DFT results

crystal  case  functional  remark  segregation energy at the most stable site, relative to a substitutional site in bulk CoSi (negative = favorable segregation) [eV]
Al replacing Co at the coincidence heterointerface of CoSi(001) in the B20 structure and the Ti-terminated (111) face of TiN  one solute per 1.15 nm² of interface, lattice-matched at 6:15 surface cells with a 0° twist, mismatch strain of 1.5% and -2.4% taken up by TiN  RPBE  not checked against measurements; an idealized interface, with no sites tried inside the TiN; the interface was relaxed in a higher electronic state  -1.24